Calculated properties

Crystal  Space group  System  Method  Remark  Change in the rigid work of separation per Y atom (from the pure crystal's) [eV]  Peak traction (in rigid separation, estimated at r2SCAN's peak opening) [GPa]  Relative change in the peak traction (from the pure crystal's, estimated at r2SCAN's peak opening) [%]
Mo  Im-3m  (100) cleavage through a layer of substitutional Y on Mo sites, 2.52 Y per nm² or 1 per 4 primitive cells of the plane, neutral cell, cut between atomic planes 1.58 Å apart  RPBE on rescaled r²SCAN geometries  not checked against measurements; may be of another magnetic state  -2.47  30.8  -17.0